Rh4Ti4Sb3As (P-43m)
functional: SOGGA
frequency of the lowest Γ-point optical mode (negative values denote imaginary frequencies): 109.0 cm^-1
absorption edge at α = 10 μm⁻¹: 1.786 eV
reflectance at 589 nm: 62.36 %
refractive index n (λ = 589 nm): 6.608
extinction coefficient at 589 nm: 3.514
refractive index n (λ = 193 nm): 1.583

In5AlP4Bi2 (P3m1)
functional: SevenNet-l3i5 (machine-learned potential)
frequency of the lowest Γ-point optical mode (negative values denote imaginary frequencies): 14.18 cm^-1

RbNCO (R3m), on the lattice of KNCO
functional: optB88-vdW
frequency of the lowest Γ-point optical mode (negative values denote imaginary frequencies): 172.0 cm^-1

Sn4CdSe5 (I4/mmm)
functional: PET-MAD-S 1.6 (machine-learned potential)
frequency of the lowest Γ-point optical mode (negative values denote imaginary frequencies): -57.36 cm^-1

LiSeAsS (Cm)
functional: GGA-PBEsol
frequency of the lowest Γ-point optical mode (negative values denote imaginary frequencies): -42.84 cm^-1
absorption edge at α = 10 μm⁻¹: 0.580 eV
reflectance at 589 nm: 50.67 %
refractive index n (λ = 589 nm): 2.589
extinction coefficient at 589 nm: 2.848
refractive index n (λ = 193 nm): 2.058

Pb7Bi3O2 (I4/mmm)
functional: MACE-MPA-0 (machine-learned potential)
frequency of the lowest Γ-point optical mode (negative values denote imaginary frequencies): -76.18 cm^-1

Sr4Te3S (Pm-3m), -1% strain applied along the [001] axis
functional: GGA-PBEsol
frequency of the lowest Γ-point optical mode (negative values denote imaginary frequencies): 24.10 cm^-1
direction-averaged optical dielectric constant: 5.969
directionally averaged long-wavelength refractive index: 2.443

Co6SiSb (P4/mmm)
functional: MACE-MPA-0 (machine-learned potential)
frequency of the lowest Γ-point optical mode (negative values denote imaginary frequencies): 93.77 cm^-1